{"compound": "monoclinic HfO2", "space_group": "P21/c", "system": "Si on Hf's site next to a vacancy of O, on the O site with 3 Hf neighbours at a mean 2.08 Å, net spin 0 μB at charge 0 and 1 μB at charge -1", "method": "r2SCAN meta-GGA", "remark": "from an extrapolated curve; such values missed their lab check", "lattice relaxation energy in charge state -1, starting from the relaxed structure of charge state 0 [eV]": 1.40}
{"compound": "α-alumina", "space_group": "R-3c, rhombohedral", "system": "copper interstitial defect, net spin 0 μB at charge +1 and 1 μB at charge 0", "method": "r2SCAN meta-GGA", "remark": "one charge is never the lowest (negative U); such values missed their lab check", "lattice relaxation energy in charge state +1, starting from the relaxed structure of charge state 0 [eV]": 1.94, "dimensionless Huang–Rhys coupling constant S for the defect relaxing in charge state +1 from its charge 0 geometry": 58, "1D effective phonon energy ħΩ, charge +1, +1/0 CCD [meV]": 29, "1D effective phonon energy ħΩ, charge 0, +1/0 CCD [meV]": 26, "emission bandwidth at 0 K for hole capture by a center of charge 0 [eV]": 0.65}